{"formula": "K3BAs2 (110)", "sg": "C2/c", "case": "19.0 Å slab", "xc": "LDA", "ionization potential [eV]": 3.05}
{"formula": "CaYAgAl", "sg": "F-43m", "case": "neutral Al-on-Ag antisite, 32-atom cell", "xc": "PBEsol", "density of states within about 0.4 eV of the Fermi level [states/eV per atom]": 0.552}
{"formula": "Pt-Cu-In compound Pt2CuIn", "sg": "I4/mmm", "case": "neutral antisite Cu on the Pt sublattice, 32 atoms per supercell", "xc": "PBEsol", "density of states within about 0.4 eV of the Fermi level [states/eV per atom]": 0.285}
{"formula": "Hf3S2SeTe3", "sg": "Cm", "xc": "HISS", "density of states within about 0.4 eV of the Fermi level [states/eV per atom]": 0.045}
{"formula": "Cd5HgS3Se3", "sg": "Cm", "case": "neutral S self-interstitial, 36-atom supercell, referenced to the pure elements", "xc": "HSE06", "formation energy [eV]": 1.23}
{"formula": "Hf-Nb-In compound HfNb3In2", "sg": "P1", "xc": "r2SCAN", "bulk modulus [GPa]": 137}
{"formula": "Ba2Ag6In", "sg": "P-3m1", "xc": "MACE-MPA-0 (machine-learned potential)", "remark": "without LO-TO splitting", "highest zone-center phonon frequency [cm⁻¹]": 115}
{"formula": "magnesium cadmium mercury telluride MgCd3Hg3Te7", "sg": "Cm", "case": "S-on-Te substitution (site 2 of 7), sublattice concentration 1/21", "xc": "r2SCAN", "calculated widest gap near the Fermi level [eV]": 0.241, "calculated gap between filled and empty levels [eV]": 0.241}
{"formula": "sodium copper hafnium selenide NaCuHf2Se5", "sg": "P2_1/m", "case": "Zn-on-Cu substitution, sublattice concentration 1/4", "xc": "r2SCAN", "substitution energy [eV]": 0.25}
{"formula": "magnesium copper oxide Mg4CuO5", "sg": "I4/mmm", "case": "(110) surface plane, 6.3 Å slab", "xc": "r2SCAN", "density of states within about 0.2 eV of the Fermi level [states/eV per atom]": 0.109, "spin polarisation near the Fermi level [%]": -99.97, "largest spin moment on one atom [μB]": 0.761}
{"formula": "Ta-Nb-Mo compound TaNb2Mo9", "sg": "Immm", "xc": "r²SCAN+SOC", "remark": "doubtful: it includes the strain energy of another functional's geometry", "energy of mixing from NbMo3 and TaMo3 in the Fm-3m structure [meV/atom]": -0.129}
{"formula": "Sc2PBi", "sg": "P6_3/mmc", "xc": "HSE06", "density of states within about 0.4 eV of the Fermi level [states/eV per atom]": 0.282}
{"formula": "Ti-Pd compound Ti3Pd5", "sg": "P4/mmm", "case": "Mg-on-Pd substitution (next to 5 Pd and 5 Ti), sublattice concentration 1/20", "xc": "r²SCAN+D3(BJ)", "substitution energy [eV]": 0.59}
{"formula": "ordered GeS0.25Se0.75", "sg": "P2_1", "case": "Sb-on-Ge substitution (site 4 of 4), sublattice concentration 1/16", "xc": "PET-OMAD-S (machine-learned potential)", "remark": "doubtful: it includes the strain energy of another functional's geometry", "substitution energy [eV]": 0.39}
{"formula": "Zn2Ga2N2SO", "sg": "Pm", "xc": "vdW-DF-cx", "volume [Å³ per atom]": 13.7}
{"formula": "Mg-In-Sn compound Mg2In9Sn", "sg": "P4/mmm", "case": "neutral vacancy on the In sublattice (site 4 of 4), 24 atoms per supercell", "xc": "LDA", "density of states within about 0.4 eV of the Fermi level [states/eV per atom]": 0.458}
{"formula": "ordered ZnSnAs0.25P1.25Sb0.5", "sg": "P1", "xc": "r2SCAN", "formation energy [eV per atom]": -0.20}
{"formula": "Ir2CuZn5", "sg": "I4/mmm", "xc": "PBEsol", "remark": "doubtful", "density of states within about 0.4 eV of the Fermi level [states/eV per atom]": 0.344}
{"formula": "cesium zinc bromide CsZnBr3", "sg": "C2/m", "case": "(001) surface plane, 11.6 Å slab", "xc": "HSE06", "ionization potential [eV]": 7.24}
{"formula": "Mg-Ir-Rh-Al compound MgIrRhAl", "sg": "F-43m", "case": "(110) surface plane, 6.4 Å slab", "xc": "r²SCAN+SOC", "work function [eV]": 4.50}
{"formula": "yttrium gallium fluoride YGaF6", "sg": "Fm-3m", "case": "(001) surface plane, 16.2 Å slab", "xc": "mBEEF", "electron affinity [eV]": 3.70}
{"formula": "TaNb2W2Si10", "sg": "Fmmm", "case": "(010) surface, 8.0 Å film", "xc": "PBEsol", "calculated band gap [eV]": 0.00}
{"formula": "SnSb2Te4", "sg": "R-3m", "xc": "B3PW91", "calculated widest gap near the Fermi level [eV]": 0.888, "calculated gap between filled and empty levels [eV]": 0.888}
{"formula": "uranium silicide U3Si", "sg": "I4/mcm", "case": "(101) surface plane, 9.7 Å slab", "xc": "MS-B86bl", "work function [eV]": 3.42}